Q: What does DFT-r2SCAN give for niobium mononitride (Fm3̄m) (under (001)[110] shear, all other stress components relaxed) (remark: in r2SCAN the structure is unstable, or nearly so, even before it's strained)?
A: The interatomic distance of the most elongated Nb-N neighbor pair at 35% applied shear strain is 2.355 Å, the interatomic distance of the most elongated Nb-N neighbor pair at 38.5% applied shear strain is 2.391 Å, the interatomic distance of the most elongated Nb-N neighbor pair at 42% applied shear strain is 2.431 Å, the interatomic distance of the most elongated Nb-N neighbor pair at 43.7% applied shear strain is 2.455 Å and the interatomic distance of the most elongated Nb-N neighbor pair at 45.5% applied shear strain is 2.479 Å.